GGA-PBE run on NaCuAs in P6₃/mmc, no. 194 (remark: doubtful) finished: density of states within about 0.4 eV of the Fermi energy = 0.559 states/eV per atom
GGA-PBEsol run on Al in C2/m, no. 12 finished: density of states within about 0.4 eV of the Fermi energy = 0.407 states/eV per atom